At the DFT-r2SCAN level, Co3Pt2 in Fdd2 shows a formation energy of -0.03 eV/atom. According to DFT-r2SCAN, ScHf₂Co in Cmcm has a formation energy of -0.08 eV/atom. According to DFT-r2SCAN, La₂Ni₂Sn in Cmmm has a formation energy of -0.52 eV/atom. At the DFT-r2SCAN level, Y3Au2In9 in Immm shows a formation energy of -0.46 eV/atom.